Relaxed structures from a DFT study of interstitial O near the interface of amorphous HfO2 on amorphous Al2O3

They can include metastable forms and reference structures, such as a clean host or a free molecule. Learned potentials proposed many of the starting structures, and made any amorphous part.

A periodic cell (Al52Hf40O159), relaxed in r2SCAN:
251
Lattice="11 0 0 0 11 0 0 0 23.3476" pbc="T T T"
Al 7.783 5.746 0.001
O 0.769 4.54 0.141
Hf 0.046 6.573 0.262
Hf 1.196 9.557 0.362
O 2.426 0.201 0.481
Hf 4.716 2.28 0.465
O 9.682 3.098 0.535
O 3.849 5.445 0.531
O 7.001 7.23 0.631
Hf 8.174 1.847 0.799
Hf 4.497 10.018 1.018
O 9.873 8.109 1.147
Hf 7.998 8.929 1.092
O 1.435 7.699 1.437
O 4.383 7.812 1.396
O 8.536 10.959 1.389
O 7.521 4.99 1.611
O 0.999 1.963 1.651
Hf 5.447 5.799 1.874
O 6.258 9.797 1.884
O 4.404 1.073 1.996
O 5.102 3.724 1.968
O 10.261 5.648 2.051
Hf 0.101 3.774 2.159
O 0.688 10.019 2.278
O 7.061 1.759 2.58
O 3.273 9.89 2.612
Hf 2.328 0.746 2.731
O 1.704 4.395 3.045
Hf 10.786 8.253 3.02
O 8.467 9.072 3.145
Hf 2.964 7.94 3.174
Hf 8.509 5.291 3.377
O 4.004 6.251 3.39
Hf 7.388 10.896 3.387
O 9.585 3.484 3.527
O 6.652 6.503 3.481
Hf 5.335 2.609 3.696
O 1.273 7.113 3.933
O 3.495 1.827 4.097
O 9.529 7.013 4.128
O 7.12 3.958 4.313
O 9.03 0.524 4.407
O 1.306 0.839 4.428
O 4.553 4.223 4.592
Hf 2.648 5.088 4.617
Hf 7.613 7.988 4.735
O 6.444 9.758 4.787
O 10.896 9.095 4.902
Hf 8.464 2.464 5.018
O 3.385 8.495 5
O 6.532 1.525 5.101
Hf 10.811 0.039 5.418
Hf 5.856 5.591 5.445
O 7.931 6.007 5.543
O 1.944 3.494 5.604
O 5.919 7.571 5.904
O 4.265 0.214 6.048
Hf 10.857 7.179 5.995
Hf 2.688 1.555 6.066
O 10.36 1.991 6.074
O 10.329 5.11 6.07
Hf 4.769 9.265 6.131
O 1.595 6.027 6.228
O 8.658 8.641 6.245
O 4.059 5.703 6.647
O 4.377 2.727 6.737
O 8.326 3.213 6.838
O 1.484 10.957 6.777
Hf 0.864 4.171 7.182
O 6.487 4.927 7.246
Hf 5.713 1.255 7.25
Hf 8.612 5.168 7.299
O 7.829 0.874 7.397
O 1.148 8.198 7.352
O 9.999 10.624 7.389
Hf 8.009 9.89 7.576
O 5.983 10.174 7.733
O 1.695 2.388 7.833
Hf 2.738 6.946 7.83
O 9.836 6.949 7.768
Hf 9.578 1.794 7.985
O 3.87 8.683 7.978
Hf 4.809 4.209 8.062
Hf 0.735 9.946 8.339
O 10.194 3.84 8.456
O 2.092 5.093 8.51
O 3.929 0.828 8.56
O 6.051 2.626 8.811
O 0.094 0.843 9.347
O 8.309 5.634 9.279
O 4.574 5.798 9.44
O 8.484 9.316 9.378
Hf 4.359 10.151 9.549
O 3.75 3.258 9.553
Hf 2.242 1.696 9.681
O 2.15 10.399 9.744
O 8.892 2.043 9.849
Hf 9.444 7.319 9.783
O 0.128 8.585 9.889
O 2.54 7.127 9.988
O 5.832 8.642 10.054
O 5.918 0.19 10.443
Hf 9.131 4.048 10.369
Hf 2.904 4.916 10.483
O 1.478 3.562 10.56
Hf 5.448 2.332 10.821
Hf 4.551 7.362 10.803
O 10.313 5.866 10.928
O 7.21 3.737 10.977
Hf 7.295 9.748 11.051
Hf 10.175 0.968 11.229
O 3.654 1.322 11.231
O 3.604 9.101 11.298
O 8.314 7.846 11.399
Hf 1.474 9.004 11.375
O 1.181 1.405 11.716
O 8.286 0.342 11.783
O 10.177 2.969 11.827
O 4.526 3.979 11.764
O 7.886 4.635 11.956
O 10.914 10.136 12.054
Al 0.899 3.228 12.176
O 3.36 6.108 12.224
O 5.885 6.642 12.203
Al 10.621 6.164 12.632
Al 2.699 1.193 12.746
O 6.344 1.977 12.704
O 0.929 7.456 12.743
Al 5.045 5.222 12.878
Al 7.424 7.314 12.868
O 6.9 9.127 12.969
O 0.728 4.835 13.055
Al 8.014 1.353 13.287
O 2.046 10.414 13.256
O 2.193 2.894 13.409
O 8.944 6.19 13.442
O 9.855 0.903 13.563
Al 2.385 6.75 13.592
O 4.138 0.637 13.734
Al 0.266 10.723 13.835
Al 8.104 4.544 13.932
O 6.352 4.485 13.973
O 3.374 8.157 14.1
Al 5.562 1.508 14.199
O 8.585 2.864 14.176
Al 3.501 10.002 14.31
O 4.394 5.709 14.536
O 6.994 0.456 14.565
Al 6.787 9.678 14.645
Al 1.511 4.093 14.672
O 6.689 7.3 14.712
O 0.815 1.191 14.946
Al 10.177 2.165 14.877
Al 4.814 7.495 15.008
O 1.915 5.865 15.088
O 10.712 9.661 15.161
O 10.81 3.837 15.315
O 5.114 9.452 15.254
Al 5.323 4.444 15.375
O 5.173 2.645 15.569
O 8.142 9.156 15.663
O 8.328 5.192 15.785
O 3.038 10.795 15.849
Al 8.129 7.281 15.873
O 2.375 3.219 16.015
Al 2.159 1.35 16.055
O 9.924 7.076 16.138
O 9.542 1.239 16.25
Al 9.237 10.426 16.344
Al 10.193 5.192 16.404
Al 10.99 8.473 16.459
O 4.228 7.249 16.666
Al 2.244 6.273 16.831
O 5.805 4.88 17.009
Al 4.266 10.265 17.072
O 1.563 7.943 17.151
Al 5.492 2.283 17.329
Al 7.609 4.702 17.39
O 0.661 5.54 17.367
O 7.208 2.85 17.462
O 7.315 7.096 17.479
O 7.982 0.006 17.621
O 5.33 0.598 17.598
Al 8.511 1.676 17.577
O 10.308 9.716 17.603
O 2.476 1.549 17.767
Al 2.49 3.385 17.809
Al 5.56 7.534 17.789
O 9.513 4.393 17.918
O 3.137 5.159 17.935
O 5.447 9.239 17.987
O 2.898 10.066 18.265
O 4.358 3.133 18.48
Al 4.834 4.946 18.54
Al 6.717 10.321 18.617
Al 2.041 8.653 18.71
O 1.098 3.556 18.943
Al 0.103 5.082 19.045
O 9.178 2.039 19.143
O 7.594 5.152 19.142
O 5.263 6.566 19.195
Al 10.629 10.38 19.223
Al 2.626 0.522 19.291
Al 7.985 7.015 19.266
O 7.575 8.905 19.429
O 0.794 0.642 19.545
O 9.711 6.893 19.488
Al 8.779 3.831 19.597
O 0.608 8.993 19.682
O 2.992 7.935 19.99
O 6.669 0.428 20.106
O 1.064 6.25 20.056
Al 0.905 2.32 20.193
O 2.665 2.014 20.322
O 5.29 4.436 20.314
O 9.403 10.746 20.404
Al 8.248 1.255 20.515
Al 3.901 3.215 20.465
Al 10.951 7.576 20.492
O 10.22 4.229 20.555
O 3.727 10.679 20.583
O 7.758 3 20.793
Al 2.649 6.339 20.843
Al 5.761 6.101 20.968
O 7.261 7.049 20.985
Al 3.945 8.926 21.15
O 2.928 4.569 21.175
Al 7.223 8.794 21.151
Al 5.264 0.318 21.276
O 5.019 2.245 21.458
O 5.626 9.397 21.512
Al 6.361 3.486 21.642
O 4.361 6.979 21.702
O 0.457 2.439 21.92
O 0.059 8.11 22.195
Al 9.51 10.629 22.163
O 8.497 1.056 22.29
Al 10.371 3.894 22.373
O 6.452 5.105 22.371
O 8.331 9.322 22.434
O 2.007 6.444 22.559
O 9.443 5.553 22.739
O 3.14 8.941 22.839
O 0.074 10.958 22.858
Al 2.53 4.593 22.963
O 5.213 0.383 23.057
Al 1.36 1.589 23.26
O 6.628 2.741 23.288
O 2.85 2.829 23.257
Al 3.507 7.146 23.321

A periodic cell (Al52Hf40O159), relaxed in r2SCAN:
251
Lattice="11 0 0 0 11 0 0 0 23.3476" pbc="T T T"
Al 3.345 7.144 0.012
O 0.78 4.499 0.146
Hf 0.083 6.539 0.256
Hf 1.227 9.479 0.311
Hf 4.724 2.279 0.444
O 2.45 0.152 0.52
O 9.69 3.079 0.497
O 3.789 5.436 0.529
O 7.137 7.242 0.638
Hf 8.192 1.838 0.793
Hf 4.53 9.978 0.965
O 10.063 8.212 1.148
Hf 8.082 8.931 1.051
O 1.779 7.597 1.162
O 4.446 7.813 1.329
O 8.611 10.979 1.462
O 7.5 4.971 1.591
O 0.997 1.925 1.656
Hf 5.388 5.812 1.845
O 6.334 9.81 1.778
O 4.428 1.129 2.011
O 5.087 3.745 1.958
O 10.203 5.623 2.013
Hf 0.071 3.749 2.139
O 0.901 9.863 2.325
O 7.074 1.767 2.629
Hf 2.344 0.706 2.731
O 3.458 9.923 2.664
O 1.657 4.416 3.007
Hf 2.905 7.995 3.076
Hf 10.668 8.366 3.141
O 8.452 9.038 3.15
Hf 8.458 5.277 3.331
O 3.928 6.288 3.344
Hf 7.388 10.883 3.332
O 9.542 3.478 3.527
O 6.608 6.472 3.486
Hf 5.273 2.62 3.674
O 1.173 7.188 3.675
O 3.439 1.845 4.097
O 9.433 6.984 4.173
O 7.082 4.001 4.338
O 1.219 0.864 4.401
O 8.921 0.566 4.503
O 4.496 4.239 4.582
Hf 2.58 5.147 4.568
Hf 7.466 7.963 4.73
O 6.349 9.771 4.705
O 3.192 8.483 4.992
O 10.765 9.184 4.972
Hf 8.357 2.525 5.052
O 6.419 1.617 5.215
Hf 10.731 0.141 5.469
O 1.842 3.528 5.53
Hf 5.742 5.582 5.547
O 7.758 6.077 5.724
O 5.719 7.591 5.829
O 4.149 0.288 6.048
Hf 2.58 1.629 6.05
O 1.361 6.101 6.029
Hf 4.618 9.322 6.016
O 10.059 5.124 6.124
Hf 10.518 7.212 6.084
O 10.253 2.107 6.182
O 8.56 8.653 6.219
O 3.836 5.681 6.621
O 1.371 0.048 6.804
O 4.236 2.807 6.824
O 8.113 3.212 6.907
Hf 0.63 4.173 7.01
Hf 5.581 1.31 7.265
O 0.885 8.246 7.321
O 6.279 5.018 7.439
O 9.849 10.704 7.394
Hf 8.401 5.139 7.482
Hf 7.877 9.921 7.556
O 5.838 10.181 7.647
O 7.648 0.92 7.662
Hf 2.544 7.026 7.656
O 1.582 2.475 7.817
O 9.548 6.95 7.839
O 3.683 8.751 7.838
Hf 9.396 1.86 8.105
Hf 4.601 4.213 8.239
Hf 0.584 9.995 8.347
O 10.083 3.857 8.439
O 1.469 5.401 8.399
O 3.825 0.88 8.582
O 5.8 2.692 8.947
O 4.081 5.952 9.285
O 8.334 9.322 9.319
O 10.949 0.891 9.372
Hf 4.268 10.074 9.432
O 8.357 5.475 9.544
Hf 2.173 1.703 9.609
O 3.189 3.554 9.649
O 2.069 10.435 9.694
Hf 9.364 7.398 9.836
O 2.217 7.385 9.903
O 10.938 8.739 9.883
O 8.84 2.296 10.035
O 5.697 8.56 9.965
Hf 2.214 5.263 10.273
O 5.831 0.11 10.36
Hf 9.597 4.146 10.516
O 0.747 3.909 10.592
Hf 4.393 7.314 10.818
Hf 5.478 2.182 10.935
Hf 7.168 9.713 11.034
O 10.39 6.165 11.075
O 3.643 1.455 11.205
O 3.562 9.121 11.223
Hf 10.177 0.941 11.316
O 8.162 7.895 11.313
Hf 1.464 8.985 11.313
O 1.234 1.552 11.606
O 5.171 4.001 11.578
O 8.315 0.244 11.757
O 3.053 6.041 11.994
O 10.977 10.18 12.044
O 10.121 2.813 12.174
Al 0.82 3.312 12.275
O 7.423 5.551 12.25
O 5.638 6.872 12.302
O 8.529 4.612 12.457
Al 2.695 1.249 12.726
O 6.506 1.859 12.705
Al 5.659 5.118 12.803
Al 10.577 6.426 12.839
O 0.976 7.593 12.825
Al 7.446 7.342 12.866
O 6.878 9.166 12.965
O 0.594 4.947 13.169
O 2.116 10.423 13.178
O 2.215 3.008 13.347
Al 8.095 1.118 13.386
Al 2.412 6.709 13.517
O 4.175 0.675 13.661
O 9.874 0.671 13.682
O 9.096 6.98 13.723
Al 0.362 10.608 13.855
O 3.444 8.105 13.985
O 6.478 4.167 14.131
Al 5.634 1.447 14.218
Al 8.196 4.169 14.197
Al 3.567 9.976 14.233
O 4.553 5.575 14.308
O 8.612 2.537 14.441
O 6.992 0.339 14.624
Al 1.56 4.115 14.694
O 6.708 7.32 14.696
Al 6.82 9.548 14.689
O 0.963 1.162 14.838
Al 4.861 7.36 14.842
Al 10.297 2.005 14.936
O 2.078 5.838 15.062
O 5.114 9.425 15.221
O 10.89 9.578 15.215
O 10.882 3.72 15.336
Al 5.263 4.32 15.36
Al 8.409 7.221 15.548
O 5.155 2.514 15.612
O 8.267 9.103 15.627
O 8.508 5.117 15.697
O 3.114 10.772 15.785
Al 2.279 1.33 16.009
O 2.477 3.205 15.979
O 10.108 6.975 16.196
O 9.793 1.122 16.383
Al 10.344 5.129 16.416
Al 9.339 10.336 16.384
O 4.305 7.097 16.53
Al 0.121 8.388 16.503
Al 2.433 6.236 16.811
O 5.855 4.829 16.951
Al 4.361 10.176 16.972
O 1.691 7.865 17.171
Al 5.606 2.202 17.345
Al 7.674 4.841 17.343
O 0.856 5.405 17.318
O 7.478 6.906 17.347
O 7.309 2.831 17.408
O 5.412 0.505 17.623
Al 8.602 1.639 17.554
Al 5.698 7.406 17.619
O 10.377 9.596 17.642
O 8.049 10.969 17.593
O 2.574 1.522 17.724
Al 2.567 3.358 17.786
O 5.571 9.121 17.818
O 9.623 4.438 17.931
O 3.263 5.098 17.957
O 3.004 10.014 18.198
O 4.481 3.068 18.494
Al 4.964 4.889 18.537
Al 6.742 10.282 18.549
Al 2.148 8.616 18.703
O 1.187 3.476 18.944
Al 0.216 4.998 19.003
O 9.217 2.037 19.137
O 7.644 5.112 19.132
O 5.397 6.544 19.116
Al 2.734 0.467 19.231
Al 8.026 6.992 19.233
Al 10.72 10.323 19.221
O 7.585 8.865 19.386
O 0.892 0.586 19.504
O 9.735 6.95 19.513
Al 8.837 3.821 19.575
O 0.735 8.969 19.706
O 3.107 7.87 19.94
O 1.135 6.228 19.952
O 6.734 0.384 20.089
Al 1.01 2.239 20.187
O 2.763 1.936 20.304
O 5.354 4.433 20.317
Al 3.983 3.164 20.418
O 9.483 10.743 20.382
Al 8.292 1.244 20.5
O 10.285 4.231 20.533
Al 0.031 7.539 20.467
O 3.829 10.609 20.52
O 7.84 3 20.825
Al 2.716 6.273 20.772
Al 5.791 6.106 20.965
O 7.304 7.029 20.983
O 2.983 4.495 21.125
Al 7.283 8.775 21.121
Al 4.028 8.854 21.132
Al 5.324 0.285 21.257
O 5.098 2.224 21.434
Al 6.415 3.485 21.638
O 5.696 9.367 21.558
O 4.37 6.945 21.712
O 0.498 2.397 21.897
Al 9.575 10.624 22.128
O 0.116 8.082 22.182
O 8.517 1.014 22.296
Al 10.408 3.869 22.331
O 6.467 5.103 22.387
O 1.975 6.335 22.423
O 8.409 9.31 22.409
O 9.482 5.545 22.721
O 3.152 8.952 22.767
Al 2.532 4.551 22.904
O 0.113 10.947 22.878
O 5.205 0.387 23.041
O 2.854 2.787 23.235
Al 1.373 1.54 23.266
O 6.649 2.734 23.301
Al 7.819 5.73 23.334

A periodic cell (Al52Hf40O159, charge +1, net moment 1 μB), relaxed in r2SCAN:
251
Lattice="11 0 0 0 11 0 0 0 23.3476" pbc="T T T"
Al 3.311 7.164 0.026
O 0.757 4.513 0.156
Hf 0.056 6.554 0.245
Hf 4.701 2.287 0.44
Hf 1.2 9.496 0.356
O 9.674 3.082 0.52
O 3.759 5.457 0.542
O 2.425 0.164 0.557
O 7.128 7.261 0.637
Hf 8.179 1.836 0.813
Hf 4.527 9.99 0.989
Hf 8.086 8.941 1.106
O 1.756 7.599 1.173
O 10.078 8.236 1.166
O 4.429 7.832 1.334
O 8.604 10.976 1.488
O 7.484 4.976 1.595
O 0.984 1.931 1.683
Hf 5.364 5.819 1.846
O 6.325 9.821 1.822
O 5.073 3.757 1.945
O 4.42 1.151 2.019
O 10.196 5.653 2.031
Hf 0.077 3.765 2.148
O 0.915 9.826 2.381
O 7.077 1.768 2.624
O 3.468 9.939 2.688
Hf 2.346 0.715 2.76
O 1.66 4.396 3.029
Hf 2.908 8.001 3.069
Hf 10.69 8.281 3.167
O 8.452 9.017 3.187
Hf 8.44 5.258 3.331
O 3.929 6.29 3.335
Hf 7.385 10.892 3.376
O 9.55 3.481 3.545
O 6.61 6.459 3.51
Hf 5.274 2.634 3.648
O 1.215 7.124 3.694
O 3.454 1.843 4.125
O 9.432 6.944 4.216
O 7.08 3.968 4.345
O 1.237 0.854 4.439
O 8.969 0.552 4.49
O 4.488 4.234 4.58
Hf 2.57 5.183 4.584
Hf 7.471 7.926 4.747
O 6.39 9.747 4.772
Hf 8.387 2.503 5.042
O 3.192 8.473 4.985
O 10.785 9.127 4.991
O 6.446 1.546 5.121
Hf 10.757 0.087 5.479
O 1.862 3.538 5.563
Hf 5.707 5.553 5.585
O 7.746 6.032 5.772
O 5.744 7.571 5.856
O 4.136 0.232 6.033
Hf 4.619 9.267 6.019
Hf 2.608 1.645 6.076
O 1.309 6.073 6.063
O 10.275 2.08 6.194
O 10.029 5.104 6.182
Hf 10.468 7.18 6.152
O 8.6 8.555 6.269
O 3.808 5.794 6.508
O 1.409 0.027 6.83
O 4.293 2.777 6.89
O 8.096 3.177 6.907
Hf 0.627 4.154 7.026
Hf 5.631 1.214 7.109
O 0.855 8.192 7.377
O 9.896 10.617 7.418
O 7.725 0.814 7.451
O 6.257 5.015 7.489
Hf 8.358 5.096 7.51
Hf 2.556 6.951 7.65
Hf 7.908 9.832 7.578
O 5.86 10.12 7.674
O 1.578 2.457 7.84
O 3.668 8.713 7.841
O 9.513 6.855 7.966
Hf 9.399 1.794 8.072
O 1.464 5.373 8.433
Hf 0.668 9.966 8.359
O 10.03 3.845 8.453
Hf 4.798 4.045 8.479
O 3.813 0.8 8.618
O 5.929 2.331 8.796
O 4.073 5.943 9.256
O 10.984 0.828 9.372
O 8.389 9.278 9.379
Hf 4.28 9.974 9.401
Hf 2.215 1.688 9.603
O 3.192 3.545 9.677
O 8.155 5.415 9.704
O 2.127 10.361 9.767
Hf 9.499 7.428 9.902
O 8.831 2.187 9.991
O 2.245 7.352 9.986
O 5.782 8.493 9.982
O 0.001 8.729 9.959
Hf 2.195 5.258 10.304
O 5.869 0.016 10.384
O 5.739 4.068 10.445
Hf 9.679 3.995 10.527
O 0.825 3.763 10.553
Hf 5.629 1.989 10.799
Hf 4.502 7.179 10.837
O 10.542 6.04 10.973
Al 6.974 5.082 11.1
Hf 7.214 9.634 11.057
O 3.761 1.565 11.232
O 3.671 9.011 11.25
Hf 10.207 0.804 11.294
Hf 1.566 8.931 11.389
O 8.423 7.919 11.516
O 1.315 1.431 11.585
O 8.269 0.255 11.764
O 6.249 6.525 11.863
O 3.25 5.963 12.013
O 10.196 2.68 12.089
O 8.301 4.431 12.054
O 10.989 10.113 12.131
Al 0.911 3.148 12.227
Al 2.782 1.208 12.707
O 6.485 2.03 12.655
Al 10.779 6.274 12.743
O 1.139 7.445 12.822
O 5.849 4.315 13.011
Al 7.492 7.351 12.962
O 6.806 9.1 12.989
O 0.655 4.76 13.072
O 2.138 10.45 13.21
Al 8.125 1.322 13.309
O 2.261 2.896 13.372
O 9.108 6.33 13.533
O 4.261 0.625 13.633
Al 2.754 6.608 13.631
O 9.828 0.738 13.681
Al 8.482 4.561 13.908
Al 0.343 10.673 13.891
O 3.552 8.195 13.991
O 6.625 4.643 14.07
Al 5.628 1.543 14.165
O 8.628 2.82 14.256
Al 3.587 10.015 14.262
O 7.028 0.485 14.527
O 4.364 5.875 14.513
Al 1.522 4.082 14.675
O 6.759 7.269 14.7
Al 6.83 9.726 14.658
O 0.863 1.2 14.901
Al 10.213 2.108 14.916
Al 4.902 7.544 15.031
O 1.94 5.833 15.067
O 10.818 9.627 15.214
O 10.821 3.812 15.318
Al 5.225 4.578 15.255
O 5.187 9.489 15.3
O 5.21 2.775 15.4
O 8.214 9.162 15.604
O 8.412 5.192 15.767
O 3.079 10.808 15.776
Al 8.197 7.286 15.884
Al 2.199 1.341 16.042
O 2.416 3.207 15.99
O 9.971 7.066 16.203
O 9.629 1.203 16.316
Al 10.235 5.177 16.431
Al 9.311 10.399 16.354
Al 0.049 8.441 16.506
O 4.313 7.348 16.69
Al 2.257 6.247 16.816
O 5.826 4.874 16.918
Al 4.339 10.291 17.016
Al 5.506 2.374 17.19
O 1.618 7.911 17.153
Al 7.635 4.65 17.322
O 5.301 0.707 17.357
O 7.243 2.838 17.357
O 0.715 5.488 17.351
O 7.35 7.151 17.476
Al 8.507 1.641 17.57
O 10.337 9.681 17.634
O 8.008 10.961 17.608
O 2.486 1.549 17.749
Al 2.531 3.385 17.794
Al 5.611 7.616 17.831
O 9.566 4.365 17.918
O 3.196 5.17 17.895
O 5.521 9.33 18.045
O 2.949 10.066 18.203
O 4.405 3.156 18.434
Al 4.901 4.973 18.496
Al 2.114 8.649 18.691
Al 6.869 10.246 18.707
O 1.158 3.54 18.953
Al 0.147 5.048 19.037
O 9.131 2.044 19.138
O 7.609 5.118 19.067
O 5.322 6.582 19.197
Al 10.69 10.368 19.236
Al 2.685 0.504 19.257
Al 8.01 6.961 19.274
O 9.737 6.854 19.495
O 7.656 8.849 19.509
O 0.853 0.628 19.551
Al 8.811 3.833 19.587
O 0.675 8.979 19.676
O 3.064 7.918 19.95
O 1.124 6.252 19.961
O 6.712 0.427 20.099
Al 0.992 2.3 20.203
O 2.745 1.989 20.296
O 5.355 4.437 20.291
Al 3.974 3.203 20.408
O 9.452 10.772 20.398
Al 8.271 1.275 20.543
O 10.259 4.229 20.544
Al 0.004 7.548 20.457
O 3.787 10.646 20.541
Al 2.692 6.312 20.787
O 7.839 3.04 20.87
Al 5.728 6.097 21.005
O 7.28 6.974 21.016
O 2.985 4.533 21.13
Al 3.985 8.893 21.148
Al 7.261 8.716 21.225
Al 5.292 0.306 21.263
O 5.074 2.241 21.431
O 5.672 9.374 21.544
Al 6.39 3.493 21.658
O 4.327 6.973 21.731
O 0.478 2.415 21.916
Al 9.554 10.623 22.145
O 0.063 8.083 22.168
O 8.489 1.01 22.319
Al 10.377 3.873 22.354
O 6.39 5.102 22.433
O 1.942 6.352 22.432
O 8.399 9.306 22.452
O 9.448 5.542 22.73
O 3.119 8.974 22.787
Al 2.511 4.567 22.909
O 0.09 10.954 22.9
O 5.181 0.391 23.044
O 2.831 2.802 23.239
Al 1.351 1.552 23.289
O 6.632 2.725 23.308
Al 7.783 5.737 23.336
